Simulation summary

## orthorhombic C₂HfN₂Ti₃ (space group No. 25), neutral C-site vacancy (next to 6 Ti), 32-atom host supercell
GGA-PBEsol results
D(E) averaged from about 0.4 eV below to about 0.4 eV above EF: 0.311 states/eV per atom

## orthorhombic OTi₂Zr (space group No. 65), W on the Zr site (14-fold site), 25% W-doped
GGA-PBE results
D(E) averaged from about 0.4 eV below to about 0.4 eV above EF: 0.799 states/eV per atom

## Pt4SSe3Te4 (space group P3m1), neutral Cu interstitial, 36-atom cell
PBE+D3(BJ) results
D(E) averaged from about 0.4 eV below to about 0.4 eV above EF: 0.376 states/eV per atom

## cubic In (space group No. 229)
LAK results
remark: doubtful
D(E) averaged from about 0.4 eV below to about 0.4 eV above EF: 0.562 states/eV per atom

## cubic Fe₄NbZr (space group No. 216), neutral Nb-on-Fe antisite, 24-atom host supercell
GGA-PBE results
D(E) averaged from about 0.4 eV below to about 0.4 eV above EF: 1.174 states/eV per atom
spin polarization ratio near the Fermi energy: -10.63 %
max. atomic spin moment ms: 1.679 μ_B

## tetragonal AsNbSi (space group No. 129), vanadium on the Nb site, 1 in every 8 substituted
r²SCAN results
D(E) averaged from about 0.4 eV below to about 0.4 eV above EF: 0.231 states/eV per atom

## trigonal HfN₃Zr₂ (space group No. 164), Ti on the Hf site, 1 in every 4 substituted
GGA-PBE results
D(E) averaged from about 0.4 eV below to about 0.4 eV above EF: 0.337 states/eV per atom

## SiSn (space group Cm)
DFT-LDA results
D(E) averaged from about 0.4 eV below to about 0.4 eV above EF: 0.115 states/eV per atom